Calculated properties

compound & symmetry & functional & result \\
\hline
HfZrO & #14 & r2SCAN & V_zz at the Hf nucleus 5.28 ×10²¹ V/m²; asymmetry parameter of the electric field gradient at Hf 0.68; absolute value of the nuclear quadrupole coupling constant of hafnium 430 MHz; highest Hf NQR frequency 87.6 MHz; V_zz at the Zr nucleus 3.37 ×10²¹ V/m²; asymmetry parameter of the electric field gradient at Zr 0.67 \\
Sr7Ge3 & #186 & r2SCAN & V_zz at the Ge nucleus -4.46 ×10²¹ V/m²; asymmetry parameter of the electric field gradient at Ge 0.18; absolute value of the nuclear quadrupole coupling constant of germanium 21.1 MHz; highest Ge NQR frequency 3.51 MHz \\
CH8N4O4S & #2 & r2SCAN+rVV10 shifted to the HSE06 gap & refractive index extrapolated to infinite wavelength 1.60; optical permittivity ε_opt 2.57; 589 nm refractive index 1.62; birefringence Δn at long wavelengths 0.122; birefringence value (Δn) at λ = 589 nm 0.129; Abbe number 63 \\
TiV6Mo2 & #12 & r2SCAN & ħω_p 4.05 eV; rms electron group velocity at E_F 2.72 ×10⁵ m/s; bulk resistivity × electron mean free path 8.76 ×10⁻¹⁶ Ω m²; ħω_p,min 2.86 eV; plasma frequency along the direction where it is highest 5.57 eV; ρλ product along the best axis 4.78 ×10⁻¹⁶ Ω m² \\